{"formula": "CaMg8Ni4", "sg": "I4/mmm", "case": "(100) surface, no spin", "xc": "r2SCAN", "WF [eV]": 3.05}
{"formula": "Zr2CuAs", "sg": "P21/m", "xc": "r2SCAN", "mean atomic volume [Å^3/atom]": 18.0}